1. non-crystalline InGaZnO₄, O atom (bonded to 1 In, 1 Ga and 1 Zn; 3.81 Å from the defect) at interstitial H (charge +1; as a hydroxyl; nearest metals Zn at 2.3 Å, Zn at 2.6 Å, Zn at 2.6 Å, Zn at 2.7 Å and Ga at 2.8 Å): DFT-r2SCAN (remark: such values missed their lab check; a learned potential made the glass) oxygen-17 quadrupolar coupling C_Q 2.92 MHz, EFG asymmetry parameter η 0.55